Computed values

## SrTiO3 (perovskite, 8 f.u. cell, 1 Na in place of Sr, 1 Ta in place of Ti), one special quasirandom structure, stress-free
HSE06 on r2SCAN+rVV10 geometries results
remark: not checked against measurements
formation energy relative to 0.875 perovskite SrTiO3 + 0.125 perovskite NaTaO3: 31.6 meV per formula unit